Simulation summary

When monoclinic AgAuBr3Cl (space group No. 9) is calculated with DFT-HSE06, the calculated energy gap is 1.49 eV. We ran r2SCAN+rVV10 on monoclinic Cs8Co2S5I3 (space group No. 8) and found that its calculated energy gap is 0.64 eV. We ran DFT-HSE06 on orthorhombic LiGaH4 (lithium tetrahydridogallate) (space group No. 63) and found that its calculated energy gap is 5.68 eV. When orthorhombic Lu3Cu3Ga8 (space group No. 71) is calculated with DFT-r2SCAN, the calculated energy gap is 0.00 eV. We ran DFT-HSE06 on monoclinic CaNi2GaO6 (space group No. 5) and found that its calculated energy gap is 2.19 eV. We ran r2SCAN+rVV10 on KAgO2 (space group Imma) and found that its calculated energy gap is 0.89 eV. When Sc(HF2)F2 (space group R3) is calculated with DFT-HSE06, the calculated energy gap is 9.04 eV. When CdI2-type silicon disulfide (space group No. 164) is calculated with DFT-HSE06, the calculated energy gap is 2.22 eV. We ran DFT-HSE06 on monoclinic CuAs2Cl (space group No. 11) and found that its calculated energy gap is 1.24 eV. When rhombohedral InSiTe3 (space group No. 148) is calculated with HSE06+D3, the calculated energy gap is 1.18 eV. When orthorhombic K2AgI3 (space group No. 62) is calculated with HSEsol, the calculated energy gap is 3.64 eV. We ran DFT-HSE06 on rhombohedral LuWN3 (space group No. 161) and found that its calculated energy gap is 2.51 eV.